Nb<sub>2</sub>MoSi<sub>6</sub> [C222] by PBEsol → ΔH<sub>f</sub> -0.62 eV per atom
HfZr<sub>5</sub>C<sub>2</sub>N<sub>4</sub> [Pm] by PBEsol → ΔH<sub>f</sub> -1.67 eV per atom
ordered Mg<sub>0.2</sub>Zn<sub>0.8</sub>O [Imm2] by r²SCAN → ΔH<sub>f</sub> -1.87 eV per atom
orthorhombic ZnGeN2 [Pna21] by PBEsol (remark: doubtful: it includes the strain energy of another functional's geometry) → ΔH<sub>f</sub> -0.32 eV per atom